At the optB88-vdW level, the tetragonal WSi2(001) surface [No. 139] (11.7 Å thick film) shows an average DOS within approximately ±0.2 eV of the Fermi level of 0.477 states/eV per atom. According to DFT-PBE, Li4SO3 [No. 156] has a maximum phonon frequency at Γ (simulation cell) of 740.3 cm^-1. At the DFT (LDA) level, a substitutional Ni impurity at the Ti site (site 1 of 3) in Ba2SrTi3O9 [No. 99] (1 out of 6) shows a calculated widest band gap in the vicinity of the Fermi level of 0.565 eV and a calculated energy separation between the highest filled and lowest empty states of 0.000 eV. At the DFT-PBEsol level, the monoclinic HfO2(010) surface [No. 14] (10.4 Å thick film) shows an ionisation energy of 3.80 eV.